Simulation summary

Rb2Pb2S3 [I2_13, No. 199], (110) facet
functional: r2SCAN+rVV10
remark: may be polar
E_surf: 0.41 J/m2

Hf3Se [Cmcm], (131) surface
functional: r2SCAN meta-GGA
E_surf: 1.55 J/m2

C16H12N2ClF [P-1, No. 2], (111) facet
functional: r2SCAN+rVV10
E_surf: 0.14 J/m2

BaYCuTe3 [Cmcm, No. 63], (010) facet
functional: r2SCAN+rVV10
E_surf: 0.61 J/m2

Hg3BeTe4 [I-42m, No. 121], (001) facet
functional: r2SCAN+rVV10
E_surf: 0.30 J/m2

Fe3Rh [P-6m2, No. 187], (10-11) facet
functional: r2SCAN meta-GGA
E_surf: 2.03 J/m2

HfV2Ga4 [I4/mmm], (001) surface
functional: r2SCAN meta-GGA
E_surf: 1.78 J/m2

Ni4TiGeO8 [R3m], (12-32) surface
functional: r2SCAN meta-GGA
remark: may be polar
E_surf: 1.29 J/m2

Zr5Sb4 [P6_3/mcm, No. 193], (11-20) facet
functional: r2SCAN meta-GGA
E_surf: 1.00 J/m2

boron triiodide [P6_3/m, No. 176], (10-11) facet
functional: r2SCAN+rVV10
E_surf: 0.12 J/m2

antiperovskite Ti3InN, (310) facet
functional: r2SCAN meta-GGA
E_surf: 1.95 J/m2

MgBeSi2P4 [I-4, No. 82], (103) facet
functional: r2SCAN meta-GGA
remark: may be polar
E_surf: 1.05 J/m2

Fe5AlSi4 [P212121], (012) surface
functional: r2SCAN meta-GGA
E_surf: 2.06 J/m2

Zr4Co4Si7 [I4/mmm, No. 139], (301) facet, non-spin-polarized
functional: r2SCAN meta-GGA
E_surf: 2.17 J/m2

Y12Co5Bi [Immm], (101) surface
functional: r2SCAN meta-GGA
E_surf: 1.17 J/m2

Ti5CuSb3 [P6_3/mcm, No. 193], (11-20) facet
functional: r2SCAN meta-GGA
E_surf: 1.44 J/m2